Computed values

Compound & Space group & System & Functional & Remark & Result \\
\hline
hydroxylated (0001) surface of α-Al$_2$O$_3$ with a bridging OH density of 15.3 nm⁻² & - & W atom (in Cl3HOW; bonded to O and 3 Cl, and to 3 O of the surface) of the adsorbed product of the step O-WCl4* + H2O → O-WCl3(OH)* + HCl (earlier: WCl5 binds at O-H and loses Cl as HCl), surface coverage 0.73 nm⁻² & HSE06 ΔSCF on r2SCAN+rVV10 geometries & its lab check passed, but had no case like this; its calibration, in a metal, may not carry over; the product may have lower forms; about the mean of a spin-split line; less sure for a transition metal in a compound & binding energy E$_b$ of the tungsten 4f7/2 level with respect to the vacuum level of the surface without adsorbates (calibrated to one measured line) 39.09 eV \\
zircon-type hafnium(IV) silicate & - & nearest-neighbor La$_{\mathrm{Hf}}$–Si$_{\mathrm{Hf}}$ pair, charge -2, spin 1/2, about C1 symmetry, nucleus: O with 1 Si at 1.60 Å and 1 Hf at 2.10 Å, 2.6 Å from the atom with the most spin & HSE06 & - & isotropic hyperfine parameter a for ¹⁷O -57.6 MHz; anisotropic ¹⁷O hyperfine coupling constant b (A∥ = a + 2b) -4.59 MHz; e²qQ/h for ¹⁷O -2.66 MHz; nuclear quadrupole coupling asymmetry η 0.49; net spin within the atom's Voronoi cell 0.045 electrons; PAW-sphere s spin population of the atom 0.006 electrons \\
rhodium aluminide & Pm-3m & Ru diffusing by the vacancy mechanism, from substitutional Ru on the Al sublattice plus an Al vacancy, the most stable pair having Ru on an Rh site & optB86b-vdW on r2SCAN geometries & not checked against measurements; an upper bound; activation energies built on it missed their lab check & barrier to long-range 3D migration 2.37 eV; energy of the highest solute–vacancy exchange transition state above the lowest-energy solute–vacancy pair 1.98 eV \\
clean α-quartz SiO$_2$(0001), reconstructed with Si–O–Si bridges & - & Al atom (bonded to 2 C and Cl, and to O of the surface) of intact adsorbed AlMe2Cl, surface coverage 0.70 nm⁻² & r2SCAN ΔSCF on r2SCAN+rVV10 geometries & not checked against measurements & Al 2p3/2 binding energy shift relative to Al bonded to 2 C and Cl in gas-phase AlMe2Cl -1.42 eV; aluminum 2p3/2 initial-state core-level shift relative to Al bonded to 2 C and Cl in gaseous AlMe2Cl -0.61 eV; ΔE$_{FS}$(Al 2p3/2) vs. Al(2 C, Cl) in AlMe2Cl(g) -0.81 eV \\
Cl adsorbed on clean Au(100), coverage 3.0 nm⁻² & - & 1.34 nm² slab cell & r2SCAN+rVV10 & from a provisional projection & mean ICOHP per Cl-Au bond, added Cl with 2 Au neighbors -1.58 eV; ICOBI_avg (Cl–Au) for added Cl with 2 Cl–Au bonds 0.25 \\
H-covered AlN(0001)-2×2 with N adatoms & - & reaction H(g) + H* → H2(g) (abstraction by a radical) at a surface N adatom, 1.00 nm² cell & rev-vdW-DF2//r2SCAN+rVV10 & not checked against measurements & adsorption energy before reaction (negative if bound) -0.05 eV; energy of reaction between isolated reactants and isolated products 0.32 eV; product-complex energy relative to the separated reactants (products adsorbed, not yet desorbed) 0.27 eV; ΔE$_{des}$ of the gaseous product 0.06 eV \\
reaction MoCl$_5$* + H* -> MoCl$_4$* + HCl* on silicon-terminated Mo$_3$Si(110) precovered with 14.8 H/nm² & - & slab cell with a surface area of 1.35 nm² & optB88-vdW//rev-vdW-DF2 & the same calculation in rev-vdW-DF2 missed its lab check on clean surfaces' barriers; the layer rearranges into a higher form than its reference, and a lower one may exist; only an estimate, as no saddle converged & ΔE‡ from the separately adsorbed reactants 1.33 eV \\
CdTe (F-43m) with N on 6.25% of the Te sites (9.0×10²⁰ cm⁻³) & - & periodic array of neutral dopants, at the undoped r2SCAN+rVV10 lattice, no spin-orbit coupling & r2SCAN & the same calculation in HSE06 missed its lab check & calculated hole-induced band gap change in the pristine host (jellium model, equal carrier density) 0.028 eV; optical band gap widening (undoped host, same hole concentration, jellium background) 0.413 eV; optical mass m$_{opt}$ with the acceptors replaced by host atoms and jellium at the same hole count 0.644 m₀; unscreened plasma energy of the pristine host with as many holes and a uniform compensating background charge 1.39 eV \\
H$_2$O$_2$-mediated oxidation of the Si-Si bond of SiH$_3$-SiH$_3$ (cluster model for Si) in water & - & 4 more waters included explicitly, 1 mol dm⁻³ etchant, oxidation proceeds stepwise & PBE0-D3(BJ)/SMD//B3LYP-D4 & this method missed its lab check & Δ‡G at 25 °C (greatest increase from the reactants or any preceding local minimum) 111.0 kJ mol⁻¹; common logarithm of the transition-state theory (TST) rate per bond per second in 1 molar etchant at 25 °C -6.7 \\
bare NiSi (010) substrate (Pnma axes, b < a, c) & - & C atom (bonded to H and 2 C, and to Si of the surface) of intact adsorbed RuCp2, surface coverage 0.89 nm⁻² & r2SCAN+rVV10 & the thin slab distorts; the surface is metastable, as it has a lower form; partly dissociated, with a bond stretched by over 18% & C-H bond distance 1.09 Å; smallest bonded C–C distance 1.46 Å; upper end of the C–C bond-length range 1.50 Å; interatomic distance of the C-Si bond (adsorbate to substrate) 1.99 Å; perpendicular height above the outermost heavy atom of the adsorbate-free substrate 1.9 Å \\
Al(N(CH3)2)I2 adsorbed on Al/Cu-terminated η2-CuAl(001) (axes b < c < a) & - & - & r2SCAN+rVV10//rev-vdW-DF2 & the same calculation in rev-vdW-DF2 missed its lab check & adsorbate binding energy (negative = attractive) -2.98 eV; formation energy (reference states: Al(s), CH$_4$(g), NH$_3$(g), HI(g), H$_2$(g)) -3.15 eV \\
germanium-I & - & nearest-neighbor P$_{\mathrm{Ge}}$–V$_{\mathrm{Ge}}$ pair, spin magnetic moments of 1 and 0 μB in charge states 0 and -1, respectively & HISS & the spin is unsure; a lower electronic state was found; such barriers missed their lab check, and real ones can be far lower & Marcus barrier height for hole trapping at the defect with charge -1 0.03 eV \\
a-InGaO (In:Ga = 1:2) & - & H atom (neighbours In at 1.84 Å (which has 4 O), In at 2.05 Å (5 O), Ga at 2.19 Å (3 O); nearest O at 2.64 and 2.72 Å) at an O vacancy holding one H (charge 0; as H on metal; the missing O was bonded to 2 In and 2 Ga; nearest metals Ga at 1.8 Å, In at 2.0 Å, In at 2.3 Å, Ga at 2.5 Å and Ga at 3.7 Å) & LAK on r2SCAN geometries & a learned potential made the glass; it may ionize in a larger cell; this form is never the stable one in HSE06 & integrated s spin density within the atom's PAW sphere 0.016 electrons \\
cobalt monosilicide & P2$_1$3 & N bound to the Co vacancy & r2SCAN & not checked against measurements & base-10 logarithm of the number of vacancies per host atom needed to bind half of the nitrogen atoms at 100 °C -10.6; base-10 logarithm of the number of vacancies per host atom needed to bind half of the nitrogen atoms at 400 °C -6.0; base-10 logarithm of the number of vacancies per host atom needed to bind half of the nitrogen atoms at 800 °C -3.9 \\
monoclinic HfO2 & P21/c & Mg on Hf's site next to interstitial H, net spin 0 μB at charge +1 and 1 μB at charge 0 & DD-r2SCAN & one charge is never the lowest (negative U); one vibration describes it poorly; the host also self-traps holes; from an extrapolated curve; such barriers missed their lab check, and real ones can be far lower & Marcus barrier height for hole trapping at the defect with charge 0 0.32 eV \\
HCHO adsorbed on the Mo(110) surface precovered with 2.7 × 10^14 CH$_2$CHCH$_2$/cm² & - & slab cell with a surface area of 1.12 nm² & rev-vdW-DF2 & - & closest C(ads)–Mo(surf) contact 2.31 Å; closest H(ads)–Mo(surf) contact 2.05 Å; closest O(ads)–Mo(surf) contact 2.10 Å; longest C–H bond in the adsorbed species 1.16 Å; d_C–O of the adsorbed species 1.43 Å \\
β-phase Si$_3$N$_4$ (0001) surface with areal densities of 6.0 NH$_2$/nm² and 6.0 NH/nm² & - & band of the Si-N stretch of NH2 bonded to Si (mixed with the motion of the slab's own bonds; 2 modes per cell) at the reacting site after the step N-H* + Ru(EtCp)(dmpd) → N-Ru(EtCp)* + Hdmpd (dmpd = 2,4-dimethylpentadienyl), 1.5 nm² per periodic cell & PBEsol & not checked against measurements; the product may have lower forms; rough, from few k-points & infrared intensity per cell, sum of the two in-plane polarizations 180 km/mol \\
amorphous phase of In-Ga-Zn-O with 2:1:1 cation stoichiometry & - & O atom (bonded to 3 In and 1 Ga; 3.21 Å from the defect) at an O vacancy (charge 0; the missing O was bonded to 3 In and 1 Zn; nearest metals In at 1.8 Å, Zn at 2.1 Å, In at 2.3 Å, In at 2.3 Å and Ga at 3.3 Å) & r2SCAN & such values missed their lab check; a learned potential made the glass; the sign means little, as η is near 1 & ¹⁷O C_Q 1.45 MHz; asymmetry parameter of the nuclear quadrupole interaction 1 \\
extra Be atom in porous organosilicate glass (SiCOH) with two methyl groups to three Si & - & net charge +1, Fermi energy at midgap, cell average over ground-state sites & r2SCAN & not checked against measurements; the glass is a bond-switching model & incorporation energy with respect to bulk Be 2.00 eV; solution energy relative to a free Be atom -1.79 eV \\
amorphous InGaZnO4 (cooled at 3 K/ps) & - & Zn atom (neighbours O at 1.90, 1.94 and 2.07 Å; H at 1.74 Å; nearest metal Ga at 3.18 Å; 1.74 Å from the defect) at an O vacancy holding one H (charge +1; as H on metal; the missing O was bonded to 1 In, 1 Ga and 1 Zn; nearest metals Zn at 1.8 Å, In at 2.0 Å, Ga at 2.5 Å, Ga at 3.3 Å and In at 3.7 Å) & r2SCAN ΔSCF & not checked against measurements; a learned potential made the glass; without the cell's charged background, about 0.2 eV higher per unit of positive charge & XPS chemical shift ΔE$_b$ of the Zn 2p level relative to its mean in the defect-free film 0.52 eV \\
wurtzite gallium mononitride & P6$_3$mc & nearest-neighbor Cd$_{\mathrm{Ga}}$–Mg$_{\mathrm{Ga}}$ pair, ground-state configuration in each charge state & HSE06 & not checked against measurements & defect level E(0/-1) − E$_v$, hydrostatic strain with ΔV/V₀ = -1.5% 0.418 eV; defect level E(0/-1) − E$_v$, hydrostatic strain with ΔV/V₀ = +1.5% 0.418 eV; (0/-1) charge transition level above the VBM at -2% biaxial strain in the (001) plane 0.407 eV; (0/-1) charge transition level above the VBM at +2% biaxial strain in the (001) plane 0.291 eV; (0/-1) charge transition level above the VBM at -1% strain under uniaxial stress along [100], most favorable defect orientation 0.405 eV; (0/-1) charge transition level above the VBM at +1% strain under uniaxial stress along [100], most favorable defect orientation 0.416 eV \\
protonolysis reaction Ga(CH$_3$)I$_2$(g) + HI(g) → GaI$_3$(g) + CH$_4$(g) & - & - & transition-state theory with Eckart tunneling on ωB97M-V//ωB97X-D3(BJ) & this method missed its lab check on rates & common logarithm of the limiting high-pressure reaction probability per collision at 100 °C -12.6; common logarithm of the limiting high-pressure reaction probability per collision at 200 °C -10.9; common logarithm of the limiting high-pressure reaction probability per collision at 300 °C -9.8; common logarithm of the limiting high-pressure reaction probability per collision at 400 °C -9.0 \\
antipolar orthorhombic (Pbca) Hf$_{0.5}$Zr$_{0.5}$O$_2$ doped with 3.12 cat.% Sr, charge-compensated by oxygen vacancies on 1.56% of the O sites & - & epitaxial constraint: polar phase (111), biaxial strain 0%, orientation of lowest energy for this phase, 1 SQS, Zr$_{16}$Hf$_{15}$SrO$_{63}$ & r2SCAN+rVV10 & - & effective coordination number of O 3.4; average first-shell bond length of O 2.139 Å \\
W(CO)$_6$ adsorbed on hydroxylated wurtzite ZnO(0001) with 5.6 bridging OH per nm² & - & molecular adsorption, coverage 0.92 nm⁻² & rev-vdW-DF2//r2SCAN+rVV10 & not checked against measurements; the slab has an unscreened polarization field; a bond of the surface opens & electronic adsorption energy ΔE$_{ads}$, exothermic negative -1.07 eV \\